Crystal; Space group; System; Theory; Remark; Result
PdPt5Fe2; I4/mmm; -; DFT-r2SCAN; not the ground state; "mean density of states in a window of roughly ±0.2 eV centred on E_F 0.698 states/eV per atom; spin polarisation of the electronic states near the Fermi level -30.87 %; max. atomic spin moment m_s 3.571 Bohr magnetons"
ZnMoO₄; P2/c, monoclinic; (100) in-plane biaxial strain of -1.5%; DFT-r2SCAN; -; "energy relative to the unstrained structure 3.789 meV/atom; half-trace of the in-plane stress tensor (compression negative) -3.781 GPa"
BaSrAl₂Ga₂O₈; P3̄, trigonal; -; DFT (LDA); -; electron band mass 0.38 m₀
NiSb2; Fm-3m; -; HSEsol; -; "mean density of states in a window of roughly ±0.2 eV centred on E_F 0.202 states/eV per atom; mean magnitude of the group velocity on the Fermi surface 6.694 10⁵ m/s"
Ti₄WPd₃; P4/mmm, tetragonal; -; r2SCAN-L; -; cell volume per atom 15.9 Å³/atom
FeIn; P4/mmm, tetragonal; -; AM05; -; "mean density of states in a window of roughly ±0.2 eV centred on E_F 1.282 states/eV per atom; mean magnitude of the group velocity on the Fermi surface 3.025 10⁵ m/s; spin polarisation of the electronic states near the Fermi level -70.75 %; max. atomic spin moment m_s 2.090 Bohr magnetons"
TiZn; P4/mmm, tetragonal; -; r2SCAN+SOC; -; cell volume per atom 15.2 Å³/atom
CuTi2As3; P-4m2; -; rSCAN; -; formation energy per atom -0.62 eV atom⁻¹
Ta₁₀PdPt; C2/m, monoclinic; -; DFT-r2SCAN; doubtful: the cell and its end members may not have kept one structure; E_mix (ref. Ta₅Pd and Ta₅Pt, both Cmmm) -1.666 meV/atom
AlB2-type ScZn₂; -; (0001) in-plane biaxial strain of -1%; DFT-r2SCAN; -; minimum optical phonon frequency ω_min at the Γ point (imaginary modes negative) 119.3 cm^-1
Cs₂Sb₂SeTe₃; P1, triclinic; -; DFT-r2SCAN; -; formation energy per atom -0.68 eV atom⁻¹
LaZrZn₆; P6̄m2, hexagonal; -; DFT-PBEsol; -; cell volume per atom 17.8 Å³/atom